Q: What does MACE-MPA-0 (machine-learned potential) give for the barium strontium copper oxide BaSrCu2O4 [P-1]?
A: The shear modulus (Hill average) is 37.95 GPa, the Young's modulus (Hill average) is 98.91 GPa, the highest zone-centre vibration of the computed cell is 535.9 cm⁻¹, the energy of mixing from SrCuO2 and BaCuO2 in the Cmcm structure is 14.10 meV/atom, the Poisson's ratio (Hill average) is 0.303 and the longitudinal speed of sound in a polycrystal is 4.978 km/s.

Q: What does r2SCAN give for the (1 0 1) surface of CoNi5 intermetallic [P4/mmm] (9.5 Å thick film)?
A: The calculated band gap is 0.00 eV.

Q: What does HSE06 give for the hafnium zirconium titanium arsenide Hf3ZrTi4As4 [Amm2]?
A: The calculated band gap is 0.00 eV.

Task: estimate the PBEsol result for a Cu dopant on a Pt site in La3IrPt intermetallic [C2/m] (1-in-6 replacement).
Answer: substitution energy 2.19 eV